Simulation summary

TaSb2 [C2/m] by r2SCAN -> states at the Fermi level 0.11 per eV per atom
SnPdGd [Pnma] by r2SCAN -> states at the Fermi level 0.50 per eV per atom
Sn4Cu4Ca3 [C2/m] by r2SCAN -> states at the Fermi level 0.45 per eV per atom
Sc8C3O [R-3m] by r2SCAN -> states at the Fermi level 0.49 per eV per atom